DFT results

Ra2In2O5 (Ima2), hydrogen interstitial (H_i); HSE06; trap level E_t − E_v (+/0) 1.87 eV; trap depth E_c − E_t (+/0) 0.01 eV
Rb2Pt(CN)4 (Imma), Pt vacancy, in equilibrium with the phases into which the crystal would decompose; r2SCAN with HSE06 band edges; formation energy E_f of the defect with charge +2 for a Fermi level at the top of the valence band 1.03 eV; formation energy E_f of the defect with charge +1 for a Fermi level at the top of the valence band 2.25 eV; formation energy E_f of the defect with charge 0 for a Fermi level at the top of the valence band 4.43 eV; formation energy E_f of the defect with charge -1 for a Fermi level at the top of the valence band 8.19 eV; formation energy E_f of the defect with charge -2 for a Fermi level at the top of the valence band 11.83 eV
Ba2Zr7O16(0001) surface (R-3), terminated by 3 O, with 3 Zr beneath; r²SCAN; specific surface energy 1.29 J/m²
yttrium hexaboride(100) surface (Pm-3m), terminated by a half layer of Y, with B beneath; r²SCAN; work function 4.51 eV; vs measured: YB6 (Pm-3m): work function = 2.2 eV (apparent (Richardson) work function, thermionic emission)
TaxNb1−xON (x = 0.25) (P21/c), chemically disordered alloy; HSE06; calculated E_g 2.80 eV
TiSn3O8 (Immm), (001) surface, ending in 2 O over TiSn3O4; r²SCAN; calculated energy gap at the surface 2.34 eV
cubic double perovskite strontium aluminum niobate, substitutional lithium on the strontium site (Li_Sr), growth conditions most conducive to defect formation; r2SCAN with HSE06 band edges; formation energy E_f of the defect with charge +1 for a Fermi level at the top of the valence band 2.37 eV; formation energy E_f of the defect with charge 0 for a Fermi level at the top of the valence band 2.52 eV; formation energy E_f of the defect with charge -1 for a Fermi level at the top of the valence band 2.96 eV
LaNb7O12 (P21/c), O vacancy, site 2a at 0 0 0, in the growth that favours it most; r2SCAN with HSE06 band edges (remark: further charges may be stable); defect formation enthalpy with the Fermi energy at midgap 1.51 eV
ZrAuIn (F-43m), hydrogen interstitial (H_i); HSE06 (remark: further charges may be stable); trap level E_t − E_v (+/-) 0.62 eV; trap depth E_c − E_t (+/-) 0.06 eV
La3AgSnS7(10-10) surface (P63), S-terminated, with S and La beneath; r²SCAN; specific surface energy 0.60 J/m²
zinc-blende SiGe (F-43m), gallium-carbon pair (Ga_Si–C_Si), compositionally ordered alloy; r²SCAN (remark: C_Si–Ga_Si(-1) can rearrange into a lower defect; C_Si(0) can rearrange into a lower defect); complex binding energy (positive = bound) for (C_Si–Ga_Si)′ formed from C_Si^× + Ga_Si′ 0.04 eV
CdZn3Te4 (P-43m), substitutional indium on the cadmium site (In_Cd), growth conditions most conducive to defect formation; r2SCAN+rVV10 with HSE06 band edges (remark: further charges may be stable); defect formation enthalpy with the Fermi energy at midgap 0.26 eV
Bi2MgO4 (C2/m), Sn on Bi's site; r2SCAN with HSE06 band edges; photoluminescence linewidth at 300 K for recombination of a valence-band hole with the defect in charge state -1 0.58 eV
MgCdSn2As4 (I-4), substitutional lithium on the cadmium site (Li_Cd); r2SCAN+rVV10 with HSE06 band edges; trap level E_t − E_v (0/-) 0.02 eV; trap depth E_c − E_t (0/-) 0.82 eV
LiLa2OsO6(010) surface (P21/c), O-terminated, with O beneath; r²SCAN; sphere-integrated magnetic moment of the topmost osmium atoms 1.18 μ_B
LiBeN (P21/c), interstitial lithium (Li_i), growth conditions most conducive to defect formation; r2SCAN with HSE06 band edges (remark: further charges may be stable); defect formation enthalpy with the Fermi energy at midgap 0.86 eV
monoclinic zirconium(IV) oxide (P21/c), hafnium-gallium pair (Hf_Zr–Ga_Zr); r²SCAN; lowest calculated energy vs. the NN pair (charge -1, separation 4.56 Å) 0.01 eV
Bi6WO12(14-50) surface (R-3), terminated by 2 Bi (out of Bi6WO4), with 2 O, 2 O, Bi4WO4 (out of Bi6WO4) and 2 O beneath, from the bulk band edges; HSE06; electron affinity 1.80 eV
simmonsite Na2LiAlF6(10-1) surface, F-terminated, with F beneath, from the bulk band edges; HSE06; ionization energy 10.46 eV
Ba2(BO3)Br (P-3m1), N on O's site; DD-RSH-CAM; trap level E_t − E_v (+/0) 2.55 eV; trap depth E_c − E_t (+/0) 4.32 eV; trap level E_t − E_v (0/-) 4.43 eV; trap depth E_c − E_t (0/-) 2.45 eV
AgAlTeS(110) surface (Cc), S-terminated, with Al beneath and, on the other side, Ag-terminated, with Te beneath; r2SCAN+rVV10; surface energy averaged over both terminations 0.52 J/m²; occupied surface-state energy relative to the VBM 0.14 eV; isotropic part of the mean tensile surface stress 0.0 N/m
Nb0.75Hf2.25Si2 (P4/mbm), chemically disordered alloy; r²SCAN; E_f -0.83 eV/atom
inverse perovskite Sc3InN, dilute P impurity; r²SCAN (remark: it replaces N); solution energy at the solubility limit 0.91 eV; misfit volume ΔV 24.7 Å³ per solute atom
W3Se4S2 (P-6m2), Nb on W's site, site 1a at 0 0 0; r2SCAN+rVV10 with HSE06 band edges (remark: further charges may be stable; The perfect crystal gains by a distortion that a defect or a carrier set off in another calculation, so it is probably unstable at 0 K, and these numbers are for the undistorted form); trap level E_t − E_v (0/-) 0.11 eV; trap depth E_c − E_t (0/-) 0.96 eV